Calculated properties

Crystal; Symmetry; System; Theory; Result
Ni5Si; Pmmn; (001) surface, 9.8 Å film; r²SCAN+rVV10; work function 4.56 eV
Sn2Ge2SSe7; Pm; neutral Se-on-Sn antisite (next to 1 S and 5 Se), 24-atom cell, from the pure elements; PET-OMat-S+D3(BJ) (machine-learned potential); formation energy 1.54 eV
HgTeSe2; C2/m; sheet, 1-layer; GW (G0W0@r²SCAN); theoretical band gap 3.01 eV
(010) Hg3Se2Te surface; Cc; t_film = 20.0 Å; HSE; theoretical band gap 0.51 eV